Calculated properties

1. low-density a-InGaZnO4 model with ρ = 5.53 g·cm⁻³, O atom (bonded to 1 In, 1 Ga and 1 Zn; 3.36 Å from the defect) at interstitial H (charge -1; as H on metal; nearest metals In at 1.7 Å, Zn at 2.7 Å, In at 2.7 Å, Zn at 3.9 Å and Ga at 3.9 Å): r²SCAN (remark: not checked against measurements; a learned potential made the glass; usually not the lowest form at this charge; includes a lasting rearrangement of the glass; without the cell's charged background, about 0.2 eV higher per unit of positive charge; with the core hole its sign may differ) O 1s binding energy shift in the initial-state approximation, relative to the O mean in the pristine film 0.00 eV, initial-state ΔBE(O 1s) vs. the same atom without the defect 0.13 eV